Computed values

Q: What does MVS give for Pb at the In position (PbIn) (site 1 of 6) in In3AlN4 (P3m1) (1 in 18)?
A: The calculated widest gap in the density of states around E_F is 0.400 eV and the calculated energy gap between occupied and unoccupied states is 0.000 eV.

Task: estimate the DD-r2SCANH result for Te at the Br position (TeBr) (site 3 of 6) in RbGaBr6 (P1) (1 in 18) (remark: doubtful).
Answer: calculated widest gap in the density of states around E_F 3.038 eV and calculated energy gap between occupied and unoccupied states 3.038 eV

Task: estimate the hybrid DFT (HSE06) result for beta-MoSi2.
Answer: calculated widest gap in the density of states around E_F 0.554 eV and calculated energy gap between occupied and unoccupied states 0.554 eV

Q: What does hybrid DFT (HSE06) give for In4TeS3 (Pm)?
A: The calculated widest gap in the density of states around E_F is 1.716 eV and the calculated energy gap between occupied and unoccupied states is 1.716 eV.

Task: estimate the DD-r2SCANH result for a neutral missing In atom (VIn) (site 4 of 4) in ScIn4N5 (Cm) (30-atom cell).
Answer: calculated widest gap in the density of states around E_F 0.648 eV, calculated energy gap between occupied and unoccupied states 0.648 eV, total spin moment per cell 3 Bohr magnetons and maximum atom-resolved spin moment 0.767 Bohr magnetons

Q: What does hybrid DFT (HSE06) give for W at the Mo position (WMo) in Hg2Mo2O7 (P2/c) (1 in 8)?
A: The calculated widest gap in the density of states around E_F is 3.127 eV and the calculated energy gap between occupied and unoccupied states is 3.127 eV.

Task: estimate the hybrid DFT (HSE06) result for In6GaAlN8 (Cm).
Answer: calculated widest gap in the density of states around E_F 1.269 eV and calculated energy gap between occupied and unoccupied states 1.269 eV

Q: What does HSE12 give for Ga7P4As2Sb (Cm)?
A: The calculated widest gap in the density of states around E_F is 0.842 eV and the calculated energy gap between occupied and unoccupied states is 0.842 eV.

Task: estimate the DFT (LDA) result for a neutral missing Zn atom (VZn) (site 1 of 3) in CaZn3F8 (Cm) (36-atom cell).
Answer: calculated widest gap in the density of states around E_F 4.290 eV and calculated energy gap between occupied and unoccupied states 0.000 eV

Task: estimate the DFT (r2SCAN) result for Sr2MgPoO6 (C2/m).
Answer: calculated widest gap in the density of states around E_F 3.224 eV and calculated energy gap between occupied and unoccupied states 1.711 eV

Q: What does hybrid DFT (HSE06) give for In substituting for Tl in Tl2Pt2O7 (Fd-3m) (1 in 8)?
A: The calculated widest gap in the density of states around E_F is 2.068 eV and the calculated energy gap between occupied and unoccupied states is 2.068 eV.

Q: What does r2SCAN0 give for NbSi26C27 (F-43m)?
A: The calculated widest gap in the density of states around E_F is 2.632 eV and the calculated energy gap between occupied and unoccupied states is 0.000 eV.